compound	space group	case	theory	result
C₆H₃F₃	#15	-	HSE06+D3(BJ)	calculated direct gap E_g,dir 5.662 eV
C4 O2 Se4	#14	+0.75% biaxial strain in the (010) plane	HSE06+D3	calculated direct gap E_g,dir 3.550 eV; hole eff. mass (directional harmonic avg.) 3.773 m_e; strain-induced change in total energy 0.097 meV per atom; average in-plane normal stress (+ tensile, − compressive) 0.207 GPa